Formula	Symmetry	Theory	Result
AgAu8Ga6	R-3	r2SCAN	interband ε2 (3 eV) 7.6; interband ε2 (5 eV) 4.5
tetragonal Nb$_{2}$VAuN (niobium vanadium gold nitride)	No. 123	r2SCAN	interband ε2 (0.5 eV) 42; interband ε2 (0.75 eV) 38; interband ε2 (1 eV) 26; interband ε2 (1.25 eV) 24; interband ε2 (1.5 eV) 23; interband ε2 (2 eV) 24
trigonal Ca-Rh-Zn compound Ca$_{2}$RhZn$_{6}$	No. 164	r2SCAN	interband ε2 (0.5 eV) 89; interband ε2 (0.75 eV) 73; interband ε2 (1 eV) 43; interband ε2 (1.25 eV) 39; interband ε2 (1.5 eV) 28; interband ε2 (2 eV) 17
orthorhombic La$_{4}$IrS$_{3}$ (lanthanum iridium sulfide)	No. 65	r²SCAN+rVV10	interband ε2 (0.5 eV) 33; interband ε2 (0.75 eV) 21; interband ε2 (1 eV) 11; interband ε2 (1.25 eV) 7.1; interband ε2 (1.5 eV) 5.4; interband ε2 (2 eV) 3.8
Ca2MgPd2	Immm	r2SCAN	interband ε2 (0.5 eV) 52; interband ε2 (0.75 eV) 35; interband ε2 (1 eV) 21; interband ε2 (1.25 eV) 14; interband ε2 (1.5 eV) 11; interband ε2 (2 eV) 7.9
rhombohedral NP$_{3}$Se$_{4}$Y$_{8}$	No. 166	r2SCAN	interband ε2 (0.5 eV) 30; interband ε2 (0.75 eV) 11; interband ε2 (1 eV) 7.2; interband ε2 (1.25 eV) 5.5; interband ε2 (1.5 eV) 3.3; interband ε2 (2 eV) 2.8
trigonal Sr$_{3}$Rh$_{2}$Pd$_{2}$As$_{4}$ (strontium rhodium palladium arsenide)	No. 164	r2SCAN	interband ε2 (0.5 eV) 11; interband ε2 (0.75 eV) 25; interband ε2 (1 eV) 24; interband ε2 (1.25 eV) 9.5; interband ε2 (1.5 eV) 7.2; interband ε2 (2 eV) 14
tetragonal La-Y-Pd compound La$_{3}$YPd$_{12}$	No. 123	r2SCAN	interband ε2 (3 eV) 19; interband ε2 (5 eV) 12